Task: estimate the r2SCAN meta-GGA result for the Σ75 52.2° asymmetric (3 -4 0)/(2 -11 10) GB in fcc Rh with segregated O (lowest-lying configuration found, 1.85 solute atoms nm⁻²) (remark: the solute changed the boundary's structure).
Answer: minimum O-Rh distance 2.00 angstrom, mean net atomic charge of the O solutes from Bader analysis -0.88 e and Voronoi volume averaged over the oxygen impurity atoms 12.1 Å3